Computed values

Q: What does harmonic transition-state theory on optB88-vdW//rev-vdW-DF2 give for the reaction Ir(EtCp)(cod)* → Ir(cyclo[CH2CH2CHCHCH2CHCHCH])(EtCp)* + H* on Ir(100) (cod: 1,5-cyclooctadiene) (remark: the same calculation in rev-vdW-DF2 missed its lab check on barriers; an adsorbate's ring lies on the surface, and has nearly left its metal)?
A: The log10 of the backward rate constant in s⁻¹ (300 °C, per site at unit coverages) is -16.4.

Q: What does harmonic transition-state theory on optB88-vdW//rev-vdW-DF2 give for MoF6* + Si(CH3)3* → MoF5* + SiF(CH3)3* on Mo(110) (remark: the same calculation in rev-vdW-DF2 missed its lab check on barriers; only an estimate, as no saddle converged; further bonds break past the saddle)?
A: The log10 of the backward rate constant in s⁻¹ (300 °C, per site at unit coverages) is -1.8.

Q: What does harmonic transition-state theory on RPBE//rev-vdW-DF2 give for the reaction H2O* → OH* + H* on Si-terminated PtSi(011) (axes b < a < c) precovered with 15.8 Si per nm² (A = 1.58 nm²) (remark: the surface itself rearranges; the layer rearranges into a lower form than its reference; an adsorbed state may be short-lived; the search may have missed a lower arrangement of the layer)?
A: The log10 of the backward rate constant in s⁻¹ (300 °C, per site at unit coverages) is -2.4.

Q: What does harmonic transition-state theory on optB88-vdW//rev-vdW-DF2 give for the loss of one Cl atom from adsorbed SiCl2I2 to the Si/Ti-terminated Ti5Si3(0001) surface, leaving SiClI2* and Cl* (remark: the same calculation in rev-vdW-DF2 missed its lab check on barriers; the program warned about an electronic state; it probably has a faster way to split; only an estimate, as no saddle converged; a reactant or product has no intact minimum)?
A: The log10 of the backward rate constant in s⁻¹ (300 °C, per site at unit coverages) is -6.8.

Q: What does harmonic transition-state theory on optB88-vdW//rev-vdW-DF2 give for the reaction HI* → H* + I* on Ru/Si-terminated CsCl-type RuSi(110) precovered with 5.1 I per nm² (0.97 nm² cell) (remark: the same calculation in rev-vdW-DF2 missed its lab check on clean surfaces' barriers; the layer rearranges into a higher form than its reference, and a lower one may exist)?
A: The log10 of the backward rate constant in s⁻¹ (300 °C, per site at unit coverages) is 8.3.

Q: What does harmonic transition-state theory on RPBE//rev-vdW-DF2 give for the decomposition of SiH2Cl2* to SiHCl2* + H* over silicon-terminated NbSi2(10-12) with preadsorbed bromine (6.5 atoms/nm²) (A = 1.53 nm²) (remark: the surface itself rearranges; the layer rearranges into a higher form than its reference, and a lower one may exist)?
A: The log10 of the backward rate constant in s⁻¹ (300 °C, per site at unit coverages) is 6.5 and the log10 of the reaction probability per collision from the gas (300 °C, if the layer doesn't block it) is -23.4.

Q: What does harmonic transition-state theory on r2SCAN+rVV10//rev-vdW-DF2 give for loss of CH3 from adsorbed AlH(CH3)2, giving AlH(CH3)* and CH3*, on Al-terminated Al3Ti(110) already carrying 3.6 N(CH3)2 per nm² (A = 1.4 nm²) (remark: the same calculation in rev-vdW-DF2 missed its lab check on clean surfaces' barriers; the layer rearranges into a higher form than its reference, and a lower one may exist; the saddle has no imaginary mode on a rigid slab)?
A: The log10 of the backward rate constant in s⁻¹ (300 °C, per site at unit coverages) is 7.6.

Task: estimate the harmonic transition-state theory on optB88-vdW//rev-vdW-DF2 result for the splitting of surface-bound SiH3Cl into surface-bound SiH2Cl and H on the Co/Si-terminated (100) face of CoSi already carrying 3.4 CO adsorbates per square nanometer (A = 1.17 nm²) (remark: the same calculation in rev-vdW-DF2 missed its lab check on clean surfaces' barriers).
Answer: log10 of the backward rate constant in s⁻¹ (300 °C, per site at unit coverages) 10.6 and log10 of the reaction probability per collision from the gas (300 °C, if the layer doesn't block it) 0.0

Q: What does harmonic transition-state theory on RPBE//rev-vdW-DF2 give for HCOOH(a) → COOH(a) + H(a) on Ru(10-15) precovered with 1.2 2,3-dimethylbutadiene/nm² (1.69 nm² cell, dmbd: 2,3-dimethylbutadiene)?
A: The log10 of the backward rate constant in s⁻¹ (300 °C, per site at unit coverages) is 2.5.

Q: What does harmonic transition-state theory on optB88-vdW//rev-vdW-DF2 give for the Si2H6* + Br* → SiH3SiH2* + HBr* step on Si-terminated TaSi2(10-12) bearing a Br precoverage of 7.9 atoms per nm² (A = 1.53 nm²) (remark: the same calculation in rev-vdW-DF2 missed its lab check on clean surfaces' barriers; the surface itself rearranges; an adsorbed state may be short-lived; the layer has a lower arrangement that the search missed; the barrier may be too high, as the path starts above the reactants' lowest state; the layer rearranges into a higher form than its reference, and a lower one may exist; may include a further rebuilding of the surface)?
A: The log10 of the backward rate constant in s⁻¹ (300 °C, per site at unit coverages) is 1.8.

Task: estimate the harmonic transition-state theory on rev-vdW-DF2 result for the reaction Co(CH3CH(CH3)NCHCHNC(CH3)CH3)(iPr-dad)* → Co(iPr-dad)* + CH3CH(CH3)NCHCHNC(CH3)CH3* on Al/Co-terminated CoAl(110) (iPr-dad: 1,4-diisopropyl-1,4-diazabutadiene) (remark: this method missed its lab check on barriers; the barrier may be far too high, as the path may not begin at the reactant's lowest pose).
Answer: log10 of the backward rate constant in s⁻¹ (300 °C, per site at unit coverages) 0.5

Task: estimate the harmonic transition-state theory on rev-vdW-DF2 result for the dissociation of adsorbed SiH2I2 into adsorbed SiH2I and I on O-covered, Si-terminated tetragonal WSi2(112) (12.9 O nm⁻²) (A = 1.24 nm²) (remark: this method missed its lab check on clean surfaces' barriers; the surface itself rearranges; may include a further rebuilding of the surface; only an estimate, as no saddle converged).
Answer: log10 of the backward rate constant in s⁻¹ (300 °C, per site at unit coverages) -1.2 and log10 of the reaction probability per collision from the gas (300 °C, if the layer doesn't block it) -11.3

Q: What does harmonic transition-state theory on RPBE//rev-vdW-DF2 give for SiH2I2* → SiH2I* + I* on Si-terminated tetragonal MoSi2(112) with 5.6 I/nm² preadsorbed (A = 1.24 nm²) (remark: the surface itself rearranges; the layer rearranges into a higher form than its reference, and a lower one may exist; an adsorbed state may be short-lived; the barrier may be far too high, as the path may not begin at the reactant's lowest pose; the search may have missed a lower arrangement of the layer)?
A: The log10 of the backward rate constant in s⁻¹ (300 °C, per site at unit coverages) is 9.0.

Task: estimate the harmonic transition-state theory on RPBE//rev-vdW-DF2 result for the loss of one Cl atom from adsorbed Al(CH3)2Cl2 to the Al/Ru-terminated RuAl(110) surface, leaving Al(CH3)2Cl* and Cl* (remark: no saddle was found on the path; further bonds break past the saddle).
Answer: log10 of the backward rate constant in s⁻¹ (300 °C, per site at unit coverages) 9.7

Task: estimate the harmonic transition-state theory on optB88-vdW//rev-vdW-DF2 result for the reaction Mo(cyclo[CCHCHCHCH])(Cp)* → Mo(Cp)* + cyclo[CCHCHCHCH]* on Mo/N-terminated β-Mo2N(001) (remark: the same calculation in rev-vdW-DF2 missed its lab check on barriers; the saddle has no imaginary mode on a rigid slab; the barrier may be too low, as DFT didn't follow the whole path; the barrier may be far too high, as the path may not begin at the reactant's lowest pose).
Answer: log10 of the backward rate constant in s⁻¹ (300 °C, per site at unit coverages) 3.9

Task: estimate the harmonic transition-state theory on r2SCAN+rVV10//rev-vdW-DF2 result for the reaction Ni(CH3CH(CH3)NCHCHNC(CH3)CH3)(iPr-dad)* → Ni(iPr-dad)* + CH3CH(CH3)NCHCHNC(CH3)CH3* on Al-terminated Ni2Al3(10-11) (iPr-dad: 1,4-diisopropyl-1,4-diazabutadiene) (remark: the same calculation in rev-vdW-DF2 missed its lab check on barriers; no saddle, as the path falls straight to the products; a reactant or product has no intact minimum).
Answer: log10 of the backward rate constant in s⁻¹ (300 °C, per site at unit coverages) 3.9